Simulation summary

- Mo2CuCo5 (Amm2, No. 38): MACE-MPA-0 (machine-learned potential) formation energy 0.03 eV per atom
- LiGaTe2 (I4/mcm, No. 140): vdW-DF-cx formation energy -0.56 eV per atom
- Ga2TeS (R3m, No. 160): r²SCAN (remark: doubtful: it includes the strain energy of another functional's geometry) formation energy -0.55 eV per atom
- Fe4Ti3Si (Im-3m): r²SCAN formation energy -0.34 eV per atom
- Ni2AuCuSn4 (P312, No. 149): PBEsol formation energy -0.23 eV per atom
- BiNbO4 (P2/c, No. 13): HSE06 formation energy -2.19 eV per atom
- BaCa3S4 (Cmmm), Imma order: HSE06 formation energy -2.24 eV per atom
- Al6C3N2 (R-3m, No. 166): PBEsol (remark: doubtful: it includes the strain energy of another functional's geometry) formation energy -0.54 eV per atom
- HfNi4Cd (F-43m): AM05 formation energy -0.38 eV per atom
- SiGe7 (Cm): r²SCAN formation energy 0.02 eV per atom
- C12H4N2Te2 (P-1, No. 2): vdW-DF-cx (remark: doubtful: it includes the strain energy of another functional's geometry) formation energy 0.49 eV per atom
- TiRhP (Pnma): PET-OMat-S (machine-learned potential) formation energy -1.14 eV per atom
- CsCrSe2 (R-3m, No. 166): OFR2 formation energy -0.93 eV per atom
- SnZn5Se3TeS2 (Cm, No. 8): r²SCAN (remark: doubtful: it includes the strain energy of another functional's geometry) formation energy -0.49 eV per atom
- FePtAl2 (P4/mmm, No. 123): PBEsol formation energy -0.72 eV per atom
- LuFeSi (P4/nmm, No. 129): optB88-vdW (remark: doubtful: it includes the strain energy of another functional's geometry) formation energy -0.62 eV per atom